Calculated properties

compound; case; theory; remark; result
amorphous ternary oxide containing indium and gallium in a mole ratio of 1 to 5; "metal with a share of the trapped electrons at an O vacancy holding one H (charge -1; with two electrons trapped on metals)"; r2SCAN ΔSCF; "not checked against measurements; a learned potential made the glass; some sites may ionize in a larger cell; some sites aren't minima in HSE06; some sites include a lasting rearrangement of the glass; most sites are probably less stable than at charge +1"; 1σ of the Ga 2p CLS (N = 42 sites with Ga as that atom) 0.30 eV
amorphous In-Ga-Zn oxide (In:Ga:Zn = 1:4:1); "nearest metal to an H on metal at an O vacancy holding one H (charge -1; with two electrons trapped on metals)"; LAK ΔSCF on r2SCAN geometries; "not checked against measurements; a learned potential made the glass; some sites may ionize in a larger cell; some sites include a lasting rearrangement of the glass; most sites are probably less stable than at charge +1"; "1σ of the Ga 2p CLS (N = 19 sites with Ga as that atom) 0.30 eV; 1σ of the Zn 2p CLS (N = 6 sites with Zn as that atom) 0.42 eV"
a-InGaZnO4 (cooling rate 270 K/ps); "metal with a share of the trapped electrons at an O vacancy holding one H (charge -1; with two electrons trapped on metals)"; r2SCAN ΔSCF; "not checked against measurements; a learned potential made the glass; most sites may ionize in a larger cell; some sites include a lasting rearrangement of the glass; most sites are probably less stable than at charge +1"; 1σ of the Ga 2p CLS (N = 7 sites with Ga as that atom) 0.36 eV
amorphous ternary oxide containing gallium and zinc in a mole ratio of 1 to 1; nearest metal to an H on metal at interstitial H (charge -1); r2SCAN ΔSCF; "not checked against measurements; a learned potential made the glass; some sites include a lasting rearrangement of the glass; most sites probably have a lower form"; 1σ of the Ga 2p CLS (N = 9 sites with Ga as that atom) 0.20 eV
amorphous multicomponent oxide with In, Ga and Zn cations in a mole ratio of 1:3:6; "metal with a share of the trapped electrons at an O vacancy holding one H (charge -1; with two electrons trapped on metals)"; HSE06 ΔSCF on r2SCAN geometries; "not checked against measurements; a learned potential made the glass; some sites may ionize in a larger cell; some sites aren't minima in HSE06; some sites include a lasting rearrangement of the glass; most sites are probably less stable than at charge +1"; 1σ of the Ga 2p CLS (N = 23 sites with Ga as that atom) 0.24 eV
amorphous multicomponent oxide with In, Ga and Zn cations in a mole ratio of 1:2:1; nearest metal to an H on metal at an O vacancy holding two H (charge +2); HSE06 ΔSCF on r2SCAN geometries; "not checked against measurements; a learned potential made the glass; some sites include a lasting rearrangement of the glass"; 1σ of the Ga 2p CLS (N = 4 sites with Ga as that atom) 0.18 eV